DFT results

## low cristobalite (silica), +4.5% shear strain between [001] and [100]
PBEsol results
energy relative to the unstrained cell: 6.572 meV/atom
shear stress: 3.154 GPa

## Ti2MoGe2Si4 (C222)
r²SCAN-L results
density of states within about 0.2 eV of the Fermi level: 0.305 states/eV per atom

## Li₂SnSe₂Te (Cmc2₁, no. 36), at 0.5 GPa
r²SCANh results
computed band gap: 2.34 eV

## SrMnZnP (P4/nmm)
MACE-MPA-0 (machine-learned potential) results
formation energy: -0.58 eV/atom